CoNi3Si8 in Pm-3m (-1.5% uniaxial strain along [110]) was studied in PBEsol, where its intrinsic resistivity at 300 K equals 8.3 μΩ-cm.
Within PBEsol, MgYAuGa in F-43m is found to have an intrinsic resistivity at 300 K of 14.2 μΩ-cm.
W2TaAl in #131 was studied in r2SCAN, where its intrinsic resistivity at 300 K equals 55.3 μΩ-cm.
Within r2SCAN, VWCN in #156 (uniaxially strained by +0.8% along [11-20]) (remark: doubtful) is found to have an intrinsic resistivity at 300 K of 25.5 μΩ-cm.
RuPd in P-3m1 was studied in PBEsol, where its intrinsic resistivity at 300 K equals 11.0 μΩ-cm.
BaCu2InSn in #119 was studied in r2SCAN, where its intrinsic resistivity at 300 K equals 22.1 μΩ-cm.
Within r2SCAN, LaScGe2 in Amm2 is found to have an intrinsic resistivity at 300 K of 88.2 μΩ-cm.
Within PBEsol, La2GaSe in R-3m is found to have an intrinsic resistivity at 300 K of 74.7 μΩ-cm.
Within r2SCAN, TaWMoSi6 in #42 is found to have an intrinsic resistivity at 300 K of 19.6 μΩ-cm.
Within r2SCAN, TiBC in #194 (in the ScBC lattice) (remark: doubtful) is found to have an intrinsic resistivity at 300 K of 54.8 μΩ-cm.
Within r2SCAN, ZrPt2Cu in #139 is found to have an intrinsic resistivity at 300 K of 10.9 μΩ-cm.
Ta2VMo3 in P4/mmm was studied in r2SCAN, where its intrinsic resistivity at 300 K equals 6.2 μΩ-cm.
Y4Ru3Pd in #123 was studied in r2SCAN, where its intrinsic resistivity at 300 K equals 7.3 μΩ-cm.
Ta2MoAsP2 in #38 was studied in r2SCAN, where its intrinsic resistivity at 300 K equals 24.2 μΩ-cm.
CdZr2N in R3m was studied in r2SCAN, where its intrinsic resistivity at 300 K equals 31.5 μΩ-cm.
Within r2SCAN, YPt2Al3 in #191 is found to have an intrinsic resistivity at 300 K of 23.3 μΩ-cm.
Within r2SCAN, WMoPt2 in I4/mmm is found to have an intrinsic resistivity at 300 K of 28.9 μΩ-cm.
AgCu3Ga2 in #156 was studied in PBEsol, where its intrinsic resistivity at 300 K equals 7.5 μΩ-cm.
Within PBEsol, Ti3VC2Si2 in P3m1 is found to have an intrinsic resistivity at 300 K of 26.7 μΩ-cm.
δ-AuSn (uniaxially strained by +1% along [11-20], zero transverse strain) was studied in PBEsol, where its intrinsic resistivity at 300 K equals 11.1 μΩ-cm. In the lab, unstrained AuSn (P63/mmc) shows a resistivity of 11.1 μΩ cm (298 K).
Within r2SCAN, Y2InSi in Amm2 is found to have an intrinsic resistivity at 300 K of 36.6 μΩ-cm.
SrCu2Zn in #166 was studied in PBEsol, where its intrinsic resistivity at 300 K equals 9.8 μΩ-cm.
Within r2SCAN, NiCu3 in P4/mmm is found to have an intrinsic resistivity at 300 K of 3.0 μΩ-cm. In experiments on Cu0.75Ni0.25 (alloy, Fm-3m), the resistivity is 30.6 μΩ cm (polycrystal, 293 K, annealed, nominal composition).
PdCu6Ge in #187 was studied in r2SCAN, where its intrinsic resistivity at 300 K equals 8.8 μΩ-cm.
TiNbMoGe in #99 was studied in PBEsol, where its intrinsic resistivity at 300 K equals 26.2 μΩ-cm.
TaTiMo2P4 in #38 was studied in r2SCAN, where its intrinsic resistivity at 300 K equals 33.7 μΩ-cm.
In3Sb2 in #164 was studied in r2SCAN (remark: doubtful), where its intrinsic resistivity at 300 K equals 59.4 μΩ-cm.
Y2Pt2Te in #187 (in the Y2Ni2Te lattice) was studied in r2SCAN (remark: doubtful), where its intrinsic resistivity at 300 K equals 107.3 μΩ-cm.
Ti2AlN in R-3m was studied in r2SCAN, where its intrinsic resistivity at 300 K equals 22.3 μΩ-cm. Experimentally, Ti2AlN (MAX phase, P63/mmc) has a resistivity of 35.002 μΩ cm (polycrystal, conductivity of a pellet).
SrRuRhAs2 in #119 was studied in r2SCAN, where its intrinsic resistivity at 300 K equals 42.5 μΩ-cm.
CaAuCuGe2 in #119 was studied in PBEsol, where its intrinsic resistivity at 300 K equals 17.1 μΩ-cm.
Sc4O2SbTe in #187 was studied in r2SCAN, where its intrinsic resistivity at 300 K equals 72.2 μΩ-cm.